Simulation summary

The (01-11) surface of Th2N2Se (P-3m1) was studied in r2SCAN+rVV10, where its E<sub>surf</sub> equals 1.0 J m-2.
Cd knocked out of AlAs at +2% strain was studied in VASP (LDA), where its threshold electron beam energy for displacement damage equals 291 keV, its Frenkel defect energy equals 3.91 eV, its barrier for return to the original site equals 0.261 eV and its defect-pair relaxation volume V<sub>rel</sub> equals -4.36 Å^3.